Calculated properties

GW (G₀W₀@PBE) run on ordered InTe0.25Se0.25S0.5 [P3m1] finished: calculated band-gap energy = 0.61 eV
mBJ run on CaMg3F8 [Pm-3m] finished: calculated band-gap energy = 10.19 eV
rev-vdW-DF2 run on SnMgO2 [Aem2], sheet, 2 layers finished: calculated band-gap energy = 1.35 eV
HSE06@PBE run on BaSrZrPbO6 [F-43m] finished: calculated band-gap energy = 4.20 eV